r2SCAN predicts that HfTiRh (space group P4/mmm, no. 123) has a maximum ρλ over the transport axes of 19.6 ×10⁻¹⁶ Ω m².
r2SCAN+rVV10 gives Y₄PTeSe₂ (space group P2/m, no. 10) a 46 component of the elastic stiffness tensor in Voigt notation of 25.0 GPa.